Computed values

| Crystal | Space group | Theory | Permittivity at 633 nm (ε1) | Permittivity at 633 nm (ε2) |
|---|---|---|---|---|
| In$_{9}$Ag$_{2}$La$_{3}$ | Immm | r²SCAN | -3.2 | 24 |
| Rh$_{2}$V$_{3}$Nb$_{3}$ | R32 | r²SCAN | -10 | 44 |
| Rh$_{3}$Ni$_{3}$MgP$_{4}$ | P-6m2 | r²SCAN | 3.5 | 17 |
| CaLa5Ag6 | Cmmm | r²SCAN | -2.2 | 11 |
| Sc2Rh2Au | P4/mbm | r²SCAN | -2.9 | 21 |
| Pt$_{3}$RuLa$_{2}$Ge$_{4}$ | P-4m2 | r²SCAN | 1.3 | 18 |
| PtZr$_{5}$ | Cm | r²SCAN | -2.9 | 23 |
| Al$_{2}$Zn$_{3}$Zr$_{3}$ | Cmcm | r²SCAN | -2.1 | 16 |
| SnPd$_{5}$La$_{2}$ | I4mm | r²SCAN | -1.1 | 17 |
| Mg5Au4Sn | P4/mmm | r²SCAN | -26 | 11 |
| IrTa$_{2}$S$_{6}$ | C2/m | r2SCAN+rVV10 | 9.5 | 5.7 |
| YCr2O6 | P-31m | r2SCAN+U | 4.0 | 3.7 |
| Pd$_{2}$Ca$_{2}$P | C2/c | r²SCAN | 3.0 | 14 |
| Ga$_{4}$IrRh$_{3}$La$_{2}$ | P-4m2 | r²SCAN | 0.21 | 19 |
| Ga$_{2}$PtLa$_{5}$ | Pbam | r²SCAN | -5.9 | 20 |
| NiFeMn$_{2}$ | I-4m2 | r²SCAN | 7.4 | 23 |